## Zr<sub>4</sub>CoPd (101) (P4/mcc), 4.1 Å slab
r2SCAN meta-GGA results
surface energy: 1.77 J/m²

## Zr<sub>2</sub>ZnN (001) (Cmcm), 6.6 Å slab
HISS results
remark: doubtful: it includes the strain energy of another functional's geometry
surface energy: 1.76 J/m²

## V₂TiMoO₈(010) slab (Immm), 9.8 Å film
HSE06 hybrid DFT results
remark: doubtful: it includes the strain energy of another functional's geometry
surface energy: 0.57 J/m²

## Ga<sub>2</sub>BN<sub>3</sub> (100) (Imm2), 4.4 Å slab
r2SCAN+rVV10 results
remark: doubtful: it includes the strain energy of another functional's geometry
surface energy: 2.03 J/m²

## FeCo<sub>2</sub>Ni (110) (P4mm), 5.2 Å slab
MEAM (force field) results
surface energy: 2.10 J/m²

## double perovskite Ca<sub>2</sub>ScOsO<sub>6</sub> (010), 11.2 Å slab
MACE-MPA-0+D3(BJ) (machine-learned potential) results
remark: not the ground state
surface energy: 1.74 J/m²

## AgCu<sub>6</sub> (110) (Immm), 4.2 Å slab
r2SCAN meta-GGA results
surface energy: 1.39 J/m²

## ZrTa<sub>2</sub>C<sub>3</sub> (001) (I4/mmm), 20.3 Å slab
r2SCAN meta-GGA results
surface energy: 1.75 J/m²

## Zr3Ga7 (C2/m), (100) surface, 15.0 Å film
WC results
remark: doubtful: it includes the strain energy of another functional's geometry
surface energy: 1.55 J/m²

## LaRuPdSi<sub>2</sub> (100) (I-4m2), 8.2 Å slab
r2SCAN meta-GGA results
surface energy: 1.57 J/m²

## MgSc2B6 (P6/mmm), (10-10) surface, 14.0 Å film
mBEEF results
remark: doubtful: it includes the strain energy of another functional's geometry
surface energy: 2.86 J/m²

## AuAg4 (I4/m), (110) surface, 4.5 Å film
r2SCAN meta-GGA results
surface energy: 1.08 J/m²

## La<sub>2</sub>RhGa (010) (P2<sub>1</sub>/m), 7.8 Å slab
PET-OMAD-S (machine-learned potential) results
surface energy: 0.79 J/m²

## AgCu (001) (P2<sub>1</sub>/m), 17.9 Å slab
EAM (force field) results
surface energy: 1.11 J/m²

## MoRuAl<sub>4</sub> (010) (Cmmm), 4.2 Å slab
DFT (PBEsol) results
surface energy: 1.38 J/m²

## Ta<sub>3</sub>B<sub>2</sub> (101) (P4/mbm), 8.7 Å slab
HSE06 hybrid DFT results
remark: doubtful: it includes the strain energy of another functional's geometry
surface energy: 3.99 J/m²